{"compound": "clean m-HfO2(-111)", "system": "surface Hf atom (bonded to 6 O, and to N of the adsorbate; 0.9 Å below the adsorbate-free surface's top heavy atom; one of 3 alike) beside the adsorbed product of the step Zr(NMe2)4 → Zr(NMe2)3* + NMe2*, coverage 0.76 per nm²", "method": "r²SCAN+rVV10", "remark": "the product may have lower forms", "minimum Hf–O bond length [Å]": 2.03, "longest Hf–O bond length [Å]": 2.36, "surface–adsorbate Hf–N bond length [Å]": 2.31}
{"compound": "amorphous SiO2 on amorphous InGaZnO4 (model 2)", "system": "O atom (bonded to 2 Si at 1.72 to 1.73 Å and 1 In at 2.19 Å; 4.6 Å from the defect's centre; 0.3 Å into the amorphous SiO2 from the interface) at an O vacancy (charge +2; 2.9 Å into the amorphous SiO2 from the interface) in a stack", "method": "HSE06 ΔSCF", "remark": "atoms' shifts narrowly missed their lab check; one small model of the interface; includes a wider rearrangement of the stack; atoms move off their sites; not converged with the cell's size", "O 1s core-level shift relative to the same atom in the defect-free structure [eV]": 3.25}
{"compound": "amorphous In-Ga-O with In:Ga = 1:5", "system": "O atom (neighbours Ga at 1.81 Å (which has 4 O), Ga at 1.86 Å (4 O), Ga at 1.93 Å (5 O)), defect-free, quenched sample 5, 1 eV broadening, energy scale calibrated to ZnO's measured peak", "method": "r²SCAN with half a core hole", "remark": "not checked against measurements; a learned potential made the glass", "X-ray absorption cross-section σ at O K-edge peak 1 of 3 [Mb]": 1.04, "O K-edge absorption cross section at the 2nd of 3 peaks [Mb]": 1.06, "O K-edge XANES intensity at the top of peak 3 of 3 (as a cross section) [Mb]": 0.59}
{"compound": "Ni(tmeda) adsorbed on Si-terminated NiSi2(111) precovered with 15.6 Ni per nm²", "system": "1.15 nm² cell, tmeda: tetramethylethylenediamine", "method": "rev-vdW-DF2", "net adsorbate charge (Bader partitioning of the electron density) [e]": 0.25, "work function shift upon adsorption [eV]": -1.75, "largest harmonic frequency of the adsorbed species [1/cm]": 3052}
{"compound": "2H-WS2", "system": "tungsten-site vacancy paired with hydrogen in an interstitial position (V_W–H_i), 2H polytype, at the measured lattice, charge -1, Cs symmetry, local vibrational mode: the highest of 3, mainly a stretch of S-H", "method": "DFT (r2SCAN)", "remark": "the ground state's spin is unsure", "harmonic vibrational frequency [1/cm]": 2568, "harmonic frequency with the defect's H replaced by D [1/cm]": 1843, "harmonic LVM frequency with S-34 replacing one S-32 atom located 1.35 Å from the defect's H atom [1/cm]": 2566}
{"compound": "amorphous Ga-Zn-O with Ga:Zn = 1:1", "system": "O atom (bonded to 1 Ga and 2 Zn; 2.82 Å from the defect) at an O vacancy holding one H (charge -1; as H on metal; the missing O was bonded to 2 Ga and 2 Zn; nearest metals Ga at 1.7 Å, Zn at 2.1 Å, Ga at 2.3 Å, Zn at 2.4 Å and Zn at 2.8 Å)", "method": "DFT (r2SCAN)", "remark": "such values missed their lab check; a learned potential made the glass; it may ionize in a larger cell; metals trap two of the electrons", "oxygen-17 quadrupolar coupling C_Q [MHz]": 5.50, "asymmetry parameter η of the electric field gradient tensor": 0.70}
{"compound": "β-Ga2O3(100) slab in vacuum (6 cation layers, bulk space group C2/m)", "system": "indexed on a 12.2 × 3.0 × 5.8 Å cell, 2×1 cell, bare, doped with 2 Mg for Ga and 1 O vacancy per 35 Å² cell, dopants in the second cation layer", "method": "one-shot HSE06 on r²SCAN+rVV10 orbitals and geometries", "remark": "not checked against measurements; the k-mesh can miss a band edge", "ionisation potential of the dopant-side surface [eV]": 7.73, "E_vac − E_VBM at the far surface [eV]": 8.18, "electron affinity of the surface near the dopants [eV]": 3.89, "surface electron affinity on the side of the slab furthest from the dopant atoms [eV]": 4.34, "calculated band gap Eg (counting any surface states) [eV]": 3.8}
{"compound": "gas-phase abstraction reaction of Si(OCH3)4 with NH2 to give Si(OCH2)(OCH3)3 and NH3", "method": "ωB97M-V//ωB97X-D3(BJ)", "ΔrH(298 K) [kJ mol⁻¹]": -43.0, "reaction Gibbs energy ΔrG at 100 °C and 1 bar [kJ mol⁻¹]": -48.3, "reaction Gibbs energy ΔrG at 200 °C and 1 bar [kJ mol⁻¹]": -50.1, "reaction Gibbs energy ΔrG at 300 °C and 1 bar [kJ mol⁻¹]": -52.1, "reaction Gibbs energy ΔrG at 400 °C and 1 bar [kJ mol⁻¹]": -54.1}
{"compound": "the aqueous cleavage of the Ge-O bond of Ge(SiH3)3-OH (a cluster model of SiGe) by OH⁻", "system": "3 further explicit waters, etchant at 1 mol/L, associative path", "method": "PBE0-D3(BJ)/SMD//B3LYP-D4", "remark": "this method missed its lab check", "ΔG‡(25 °C, largest rise from reactants or any earlier minimum) [kJ mol⁻¹]": 33.2, "log10 of the Eyring rate constant per bond (s⁻¹) at 25 °C and 1 M etchant": 7.0}
{"compound": "hydroxylated anatase TiO2(001) at a terminal OH coverage of 4.7 nm⁻²", "system": "surface Ti atom (bonded to 5 O, and to O of the adsorbate; 1.5 Å below the adsorbate-free surface's top heavy atom) beside the adsorbed product of the step O-TiCl3* + H2O → O-TiCl2(OH)* + HCl (earlier: TiCl4 binds at O-H and loses Cl as HCl), coverage 0.78 per nm²", "method": "r²SCAN ΔSCF on r²SCAN+rVV10 geometries", "remark": "its lab check passed, but had no case like this; the real surface's full reconstruction is left out; the product may have lower forms; less sure for a transition metal in a compound", "XPS chemical shift of Ti 2p3/2 from the substrate component [eV]": 0.12, "final-state contribution to the Ti 2p3/2 core-level shift relative to the substrate peak [eV]": 0.13}
{"compound": "MgO", "space_group": "Fm-3m", "system": "interstitial O, charge +1, C2h symmetry", "method": "RPBE at r²SCAN's lattice", "bond length r(O–O) in the defect center [Å]": 1.379}
{"compound": "pristine copper (111) substrate", "system": "O atom (bonded to C and Al, and to Cu of the surface; one of 2 alike) of intact adsorbed Al(OMe)3, coverage 1.14 per nm²", "method": "r²SCAN+rVV10", "O-C bond distance [Å]": 1.42, "O-Al bond distance [Å]": 1.77, "interatomic distance of the O-Cu bond (adsorbate to substrate) [Å]": 2.10, "height above the topmost non-hydrogen atom of the adsorbate-free surface [Å]": 2.2}